Simulation summary

| formula | space group | theory | result |
|---|---|---|---|
| Sc2InCl3F4 | Immm | r²SCAN+rVV10 | modulus of rigidity 11 GPa; Young's modulus 30 GPa |
| BiZn3O3F3 | P63/m | a learned potential, on a structure that the potential relaxed and DFT didn't | V_MLIP (MLIP-relaxed geometry, not DFT-relaxed) 12.68 A^3/atom; MLIP formation energy (MLIP-relaxed structure, no DFT relaxation) -1.946 eV atom⁻¹; energy relative to competing phases from a machine-learning potential, on a geometry optimized with the potential but not with DFT 109 meV per atom |
| Li3Fe2P3O8 | Pm | r²SCAN+U | enthalpy of formation -1.9 eV atom⁻¹ |
| rhombohedral ordered SrTe0.5S0.5 | R-3m | DD-r²SCANH with spin-orbit coupling | DD-r²SCANH E_g(min. direct) − E_g(fundamental) 0.89 eV |
| rhombohedral KYbO2 | R-3m | r2SCAN meta-GGA | enthalpy of formation -2.8 eV atom⁻¹ |
| monoclinic KTeO2F | Cm | r2SCAN meta-GGA | high-frequency dielectric constant ε_∞ (r2SCAN) 2.99 |
| tetragonal NaLuTe2 | I41/amd | r²SCAN+rVV10 | atomic volume 29 A^3/atom |
| hexagonal Mg2FeCo3 | P63/mmc | GGA-PBE | enthalpy of formation 0.0 eV atom⁻¹ |